First-principles data

* CaCuBi intermetallic (F-43m), (110) surface, 7.0 Å thin film: optB88-vdW calculated Eg (direct) 0.338 eV
* HSSc(11-20) surface (P-6m2), 6.9 Å thin film: DFT (r2SCAN) calculated Eg (direct) 1.863 eV
* NaSSeY (R3m): hybrid DFT (HSE06) calculated Eg (direct) 3.802 eV
* Ba2O2SeTeZn2(11-20) surface (P3m1), 8.4 Å thin film: HISS+SOC calculated Eg (direct) 3.191 eV
* zirconium bismuth oxide Zr2BiO2 (I4/mmm), (101) surface, 7.1 Å thin film: DFT-PBEsol (remark: doubtful: the gap is so narrow that the bands may be crossed or inverted) calculated Eg (direct) 0.463 eV
* Ag2S3Te(010) surface (Cc), 17.0 Å thin film: PBEsol+D3 calculated Eg (direct) 1.541 eV
* rhombohedral Bi2Te3 (R-3m): hybrid DFT (HSE06) calculated Eg (direct) 0.796 eV; vs experiment: smallest direct gap = 0.18 eV
* zirconium fluoride ZrF4 (P21/c), (001) surface, 7.7 Å thin film: sX-LDA calculated Eg (direct) 7.292 eV
* Cd3Se2Te3Zn2 (Imm2): MS-B86bl calculated Eg (direct) 0.797 eV
* PbSnSSe (P21/m): HSE12s calculated Eg (direct) 0.888 eV
* calcium ruthenium hydride Ca2RuH6 (Fm-3m): GW (G0W0@r2SCAN) calculated Eg (direct) 4.063 eV
* Pb6S2SeTe3(010) surface (C2/m), 19.7 Å thin film: vdW-DF2 calculated Eg (direct) 0.493 eV